{"formula": "monoclinic BiSc₆Se₅", "sg": "#12", "xc": "r²SCAN", "partial DOS of Bi 6s states at E_F per eV and Bi atom": 0.005, "partial DOS of Bi 6p states at E_F per eV and Bi atom": 0.15, "partial DOS of Sc 3d states at E_F per eV and Sc atom": 0.93, "partial DOS of Se 4p states at E_F per eV and Se atom": 0.054}
{"formula": "monoclinic Hf₄Zr₂Ga₃N₃", "sg": "#15", "xc": "r²SCAN", "partial DOS of Hf 5d states at E_F per eV and Hf atom": 0.47, "partial DOS of Zr 4d states at E_F per eV and Zr atom": 0.55, "partial DOS of Ga 4s states at E_F per eV and Ga atom": 0.013, "partial DOS of Ga 4p states at E_F per eV and Ga atom": 0.20, "partial DOS of N 2p states at E_F per eV and N atom": 0.051}